1. orthorhombic LaB₄C₂ in Amm2, no. 38: DFT-PBE lattice constant a 3.965 Å, b 6.000 Å, lattice parameter c 5.680 Å
2. trigonal GaAl₂ in P3̄m1, no. 164, B on the Ga site, 1 in 9: DFT-PBEsol lattice constant a 2.849 Å, lattice parameter c 7.030 Å, mean dopant-site bond length (CN = 12) 2.903 Å, ΔV_atom/V_atom -1.052 %
3. tetragonal KCu₄S₃ in P4/mmm, no. 123: DFT-PBEsol lattice constant a 3.814 Å, lattice parameter c 9.196 Å [observed: a = 3.908, c = 9.28 Å (KCu4S3 type, single crystal, X-ray diffraction)]
4. monoclinic Cd₆ZnTe₇ in Cm, no. 8, In on the Cd site (site 6 of 6), 16.7% In: DFT-r2SCAN lattice constant a 15.32 Å, b 4.623 Å, lattice parameter c 13.96 Å, mean dopant-site bond length (CN = 4) 2.952 Å, ΔV_atom/V_atom 2.740 %
5. rock-salt zinc(II) oxide in Fm3̄m, no. 225, Li on the Zn site, 1 in 16: DFT-PBEsol lattice constant a 4.257 Å, mean dopant-site bond length (CN = 6) 2.168 Å, ΔV_atom/V_atom -1.167 %
6. monoclinic YLuTa₂O₈ in C2, no. 5, Hf on the Ta site (site 1 of 2), 1 in 4: DFT-r2SCAN lattice constant a 7.008 Å, b 10.88 Å, lattice parameter c 5.087 Å, mean dopant-site bond length (CN = 4) 2.004 Å, ΔV_atom/V_atom 0.412 %
7. GeSi5C6 in P3m1: DFT-PBE lattice constant a 3.121 Å, lattice parameter c 15.32 Å
8. orthorhombic YAuGe in Cmc2₁, no. 36: DFT-r2SCAN lattice constant a 4.421 Å, b 7.658 Å, lattice parameter c 7.418 Å
9. monoclinic ferric oxychloride in P2/c, no. 13, Mn on the Fe site, 1 in 12: rev-vdW-DF2 lattice constant a 3.342 Å, b 7.788 Å, lattice parameter c 4.917 Å, mean dopant-site bond length (CN = 2) 1.877 Å, ΔV_atom/V_atom -0.142 %
10. alpha-Sr₂CrO₄ in I4/mmm, no. 139, Al on the Cr site, 1 in 5: DFT-PBEsol lattice constant a 3.750 Å, lattice parameter c 12.49 Å, mean dopant-site bond length (CN = 6) 1.917 Å, ΔV_atom/V_atom -0.280 %
11. orthorhombic SrCaC₂As₄ in Pmmm, no. 47, Na on the Sr site, 1 in 4: DFT (LDA) lattice constant a 5.234 Å, b 5.306 Å, lattice parameter c 6.939 Å, mean dopant-site bond length (CN = 2) 2.566 Å, ΔV_atom/V_atom -2.042 %
12. cubic chromium metal in Im3̄m, no. 229: DFT-PBEsol lattice constant a 2.815 Å [observed: a = 2.885 Å (bcc, 293 K)]